Compound & Space group & Theory & Result \\
\hline
AcCl6RbSr & #163 & r2SCAN+rVV10 & quadrupole coupling size (Cl) 4.46 MHz; highest NQR line (Cl) 2.32 MHz \\
InNiS3Zr & #11 & r²SCAN & quadrupole coupling size (In) 40.4 MHz; highest NQR line (In) 6.28 MHz; field gradient Vzz (Zr) -2.04 ×10²¹ V/m²; field gradient's asymmetry (Zr) 0.75; quadrupole coupling size (Zr) 8.66 MHz; highest NQR line (Zr) 2.39 MHz \\
GaInTi6 & #187 & r²SCAN & quadrupole coupling size (Ga) 1.99 MHz; highest NQR line (Ga) 0.997 MHz \\
Rb2C3O3N3H & Cmcm & r²SCAN & quadrupole coupling size (H) 0.211 MHz; highest NQR line (H) 0.167 MHz \\